## NbN-gated GaN with a 14-monolayer nitride barrier (layer sequence 9×Al, 1×In, 4×Al) and In in channel monolayer 6 at strain ε = −2%
LDA results
remark: planes in order from the GaN
sheet carrier density: 16.7 10¹²/cm²
minimum nitride-plane buckling: 0.57 angstrom
depth of the channel electron gas: 12.1 angstrom
intersubband spacing: 0.767 eV